Computed values

We ran ωB97X-D3(BJ) on gaseous Pt(CO)3(PMe3)⁻ (doublet, in loosely held pieces, anion of: tricarbonyl(trimethylphosphine)platinum) and found that its Hirshfeld atomic charge of Pt is 0.00 e and its spin population (Hirshfeld) of the platinum atom is 0.16. We ran ωB97X-D3(BJ) on gaseous Pt(MeCp)HMe2⁻ (doublet, rearranged, anion of: hydridodimethyl(methylcyclopentadienyl)platinum) and found that its Hirshfeld atomic charge of Pt is 0.21 e and its spin population (Hirshfeld) of the platinum atom is 0.26.